DFT results

Compound	Symmetry	System	Method	Result
AgAlSe2	P42/m	-	r2SCAN	lowest q = 0 optical phonon frequency ν_opt (minus sign if imaginary) 32.82 1/cm
CoRuLaB₂	I4̄m2, No. 119	-	PET-OMat-S (machine-learned potential)	lowest q = 0 optical phonon frequency ν_opt (minus sign if imaginary) 100.1 1/cm
ordered LiIn₀.₅Al₀.₅SeS	C2, No. 5	-	HSE06	lowest q = 0 optical phonon frequency ν_opt (minus sign if imaginary) 83.50 1/cm
HfSiCSn	P3m1, No. 156	-	PBEsol	lowest q = 0 optical phonon frequency ν_opt (minus sign if imaginary) 33.75 1/cm
InPt₂TiCa	I4̄m2, No. 119	-	HSE06	lowest q = 0 optical phonon frequency ν_opt (minus sign if imaginary) 65.62 1/cm
ordered LiCd₀.₅Zn₀.₅As	R3m, No. 160	-	PBEsol	lowest q = 0 optical phonon frequency ν_opt (minus sign if imaginary) 56.67 1/cm; isotropic average of the lattice thermal conductivity tensor at room temperature 3.878 W/(m K); phonon thermal conductivity κ_ph in the plane normal to c at room temperature 3.954 W/(m K); c-axis κ_lat at room temperature 3.725 W/(m K); average κ_L at room temperature (isotopically pure) 3.936 W/(m K)
Ga₄In₂AuAgLa₂	C2, No. 5	-	PBEsol	lowest q = 0 optical phonon frequency ν_opt (minus sign if imaginary) 44.93 1/cm
CuMo₂Nb	P4/mmm, No. 123	-	MACE-MPA-0 (machine-learned potential)	lowest q = 0 optical phonon frequency ν_opt (minus sign if imaginary) 134.1 1/cm
WRu2Cu	Pmmm	-	HSE06	lowest q = 0 optical phonon frequency ν_opt (minus sign if imaginary) 77.03 1/cm
VB	Pnma, No. 62	in the MnB lattice	HSE06	lowest q = 0 optical phonon frequency ν_opt (minus sign if imaginary) 245.9 1/cm
NiFeIr₂	I4̄m2, No. 119	-	PET-OMat-S (machine-learned potential)	lowest q = 0 optical phonon frequency ν_opt (minus sign if imaginary) 121.7 1/cm
ordered In₀.₂₅Ga₀.₇₅N	R3m, No. 160	-	PET-OMat-S (machine-learned potential)	lowest q = 0 optical phonon frequency ν_opt (minus sign if imaginary) 78.52 1/cm
Rb₂H₂Te	C2/c, No. 15	ε_biax = +1.6% in the (100) plane, all other strains zero	PBEsol	lowest q = 0 optical phonon frequency ν_opt (minus sign if imaginary) -116.0 1/cm; average electronic part of the relative permittivity 3.621; polarization-averaged long-wavelength refractive index 1.903
Mg4TaPN6	Cm	-	PET-OMAD-S (machine-learned potential)	lowest q = 0 optical phonon frequency ν_opt (minus sign if imaginary) 160.5 1/cm
Li₂RbF₃	I4/mmm, No. 139	-	r²SCAN+D3(BJ)	lowest q = 0 optical phonon frequency ν_opt (minus sign if imaginary) 117.8 1/cm; average electronic part of the relative permittivity 2.104; polarization-averaged long-wavelength refractive index 1.450; optical anisotropy Δn (n_e − n_o) 0.002
PdNiV₄	Cmmm, No. 65	(001) in-plane biaxial strain of -3%	HSE06	lowest q = 0 optical phonon frequency ν_opt (minus sign if imaginary) 105.0 1/cm